We ran RPBE//r2SCAN+rVV10 on the reaction CH3* → CH3(g) (desorption of a radical) at a surface As atom on otherwise clean InAs(001) with the β2(2×4) reconstruction (a neighbouring As bears nothing, the dimer is a top one, 2.96 nm² cell) (remark: not checked against measurements) and found that its desorption energy, ΔE_des is 1.29 eV.